Simulation summary

According to LDA, TiTaRe2 (space group Fm-3m, cubic) has a density of states within about 0.2 eV of the Fermi level of 0.547 states/eV per atom and a mean Fermi velocity of 6.174 10⁵ m/s.

According to PBE, a thin film exposing the (110) face of Hf2Au (thickness t ≈ 9 Å) has a density of states within about 0.2 eV of the Fermi level of 1.329 states/eV per atom.

At the PBEsol level, CoCu2 (space group Fm-3m, cubic) shows a density of states within about 0.2 eV of the Fermi level of 1.723 states/eV per atom, a spin polarisation near the Fermi level of -79.16 % and a largest spin moment on one atom of 1.562 μB.

According to revPBE+D3(BJ), a (100) slab of MgAg3 (space group I4/mmm, tetragonal) (8.1 Å thick film) has a density of states within about 0.2 eV of the Fermi level of 0.315 states/eV per atom.

At the LDA level, a (001) slab of In (space group I-43d, cubic) (5.6 Å thick film) shows a density of states within about 0.2 eV of the Fermi level of 0.470 states/eV per atom.

At the PBE level, the (100) surface of WCrSi4 (space group Cmmm) (4.4 Å film) (remark: doubtful) shows a density of states within about 0.2 eV of the Fermi level of 0.670 states/eV per atom.

At the PBE+D3(BJ) level, an ultrathin sheet of ordered Sn0.5Si0.5STe (space group Pm, monoclinic) (number of layers: 1) shows a density of states within about 0.2 eV of the Fermi level of 0.346 states/eV per atom.

At the PBEsol level, a (100) slab of Ta5Nb (space group P2/m, monoclinic) (5.7 Å thick film) shows a density of states within about 0.2 eV of the Fermi level of 1.130 states/eV per atom.

According to vdW-DF-C09, a sheet of MnGaAlSe4 (space group R3m) (1 layer) has a density of states within about 0.2 eV of the Fermi level of 0.263 states/eV per atom, a spin polarisation near the Fermi level of 24.09 % and a largest spin moment on one atom of 4.226 μB.

According to PBE, the (110) surface of ScTaGe4 (space group F222) (8.9 Å film) has a density of states within about 0.2 eV of the Fermi level of 0.547 states/eV per atom.

At the PBE level, the (10-10) surface of TiS (space group P63/mmc) (5.6 Å film) shows a density of states within about 0.2 eV of the Fermi level of 0.614 states/eV per atom.

At the PBEsol+D3(BJ) level, a (0001) slab of hcp Cd (7.9 Å thick film) (remark: doubtful) shows a density of states within about 0.2 eV of the Fermi level of 0.234 states/eV per atom.

At the PBE level, FeB-type TiSi (space group Pnma) shows a density of states within about 0.2 eV of the Fermi level of 0.308 states/eV per atom.

At the MS2 level, a (0001) slab of hexagonal close-packed Ru (8.5 Å thick film) shows a density of states within about 0.2 eV of the Fermi level of 1.180 states/eV per atom.

At the PBEsol level, a (100) slab of Co3Pd (space group Imm2, orthorhombic) (5.1 Å thick film) shows a density of states within about 0.2 eV of the Fermi level of 1.250 states/eV per atom, a spin polarisation near the Fermi level of -74.00 % and a largest spin moment on one atom of 1.998 μB.

According to PBEsol, a (010) slab of PdNiSi (space group Amm2, orthorhombic) (22.5 Å thick film) has a density of states within about 0.2 eV of the Fermi level of 0.299 states/eV per atom.

According to PBE, TiTaRu2 (space group Fm-3m, cubic) (remark: doubtful) has a density of states within about 0.2 eV of the Fermi level of 0.873 states/eV per atom.

According to PBE, B2 PtAl (space group Pm-3m) has a density of states within about 0.2 eV of the Fermi level of 0.341 states/eV per atom.

At the LDA level, a (100) slab of TiNiSi2 (space group Pmn2_1, orthorhombic) (5.7 Å thick film) shows a density of states within about 0.2 eV of the Fermi level of 0.719 states/eV per atom.

According to PBE, the (100) surface of Ni2GaSb (space group Pmn21) (5.5 Å film) has a density of states within about 0.2 eV of the Fermi level of 0.653 states/eV per atom.

At the PBEsol level, a (001) slab of NaCl-type ThN (7.7 Å thick film) shows a density of states within about 0.2 eV of the Fermi level of 0.370 states/eV per atom.

According to PBE, a (100) slab of MnRuP2 (space group Pmn2_1, orthorhombic) (8.9 Å thick film) (remark: doubtful) has a density of states within about 0.2 eV of the Fermi level of 0.941 states/eV per atom.

At the PBE level, the (111) surface of MgIn3 (space group Pm-3m) (8.0 Å film) (remark: doubtful) shows a density of states within about 0.2 eV of the Fermi level of 0.522 states/eV per atom.

According to WC, a (111) film of Pt (about 9 Å thick, with Ir for the outermost Pt) has a density of states within about 0.2 eV of the Fermi level of 1.969 states/eV per atom.

According to LDA (VWN), a (001) slab of face-centered cubic Au (10.2 Å thick film) has a density of states within about 0.2 eV of the Fermi level of 0.269 states/eV per atom.

According to PBEsol, a (110) slab of fluorite-type CoSi2 (space group Fm-3m, cubic) (7.5 Å thick film) has a density of states within about 0.2 eV of the Fermi level of 0.637 states/eV per atom.

According to PBE, a (100) slab of FeB-type HfSi (13.8 Å thick film) has a density of states within about 0.2 eV of the Fermi level of 0.483 states/eV per atom.

At the PBEsol level, a (010) slab of ordered Hf0.5Ti0.5N (space group C2/m, monoclinic) (9.3 Å thick film) shows a density of states within about 0.2 eV of the Fermi level of 0.391 states/eV per atom.

According to PBEsol, a (110) slab of FePtNi2 (space group Imma, orthorhombic) (6.3 Å thick film) has a density of states within about 0.2 eV of the Fermi level of 0.973 states/eV per atom, a spin polarisation near the Fermi level of -56.75 % and a largest spin moment on one atom of 3.029 μB.

At the vdW-DF-C09 level, an ultrathin sheet of 1T-CrTe2 (number of layers: 1) shows a density of states within about 0.2 eV of the Fermi level of 0.613 states/eV per atom, a spin polarisation near the Fermi level of 68.68 % and a largest spin moment on one atom of 2.652 μB.

At the LDA (VWN) level, a (111) slab of La3Ga (space group Pm-3m, cubic) (8.6 Å thick film) shows a density of states within about 0.2 eV of the Fermi level of 1.344 states/eV per atom.

According to PBE, ordered Si0.5Ge0.25Sn0.25 (space group R3m, rhombohedral) (remark: doubtful) has a density of states within about 0.2 eV of the Fermi level of 0.056 states/eV per atom.